Simulation summary

According to DFT (r2SCAN), the (110) surface of MnFe2Co (P4mm) (5.9 Å film) has a density of states within about 0.2 eV of the Fermi level of 0.763 states/eV per atom, a spin polarisation near the Fermi level of -55.35 % and a largest spin moment on one atom of 3.550 μB.

At the DFT-PBE level, the (110) surface of RuIr (P4/mmm) (7.7 Å film) shows a calculated band gap of 0.0 eV.